Simulation summary

With HSE06, we obtain for Ti3Ag2 in I4/mmm a density of states within about 0.4 eV of the Fermi level of 0.713 states/eV per atom. Calculations on marcasite-type platinum dibismuthide with r2SCAN yield a formation energy of -0.28 eV/atom.